DFT results

[GGA-PBE] gallium aluminum phosphide GaAl₂P₃ (space group Imm2, orthorhombic), (010)-oriented surface, 17.4 Å film: E_vac − E_CBM = 4.29 eV
[rVV10] TaSnSe4 (space group P2/m), sheet, 2 layers (remark: doubtful: the cells may differ in a second way, such as a distortion that only some of them made, so their differences needn't come from the stated change): density of states N(E) averaged over approximately EF ± 0.2 eV = 0.402 states/eV per atom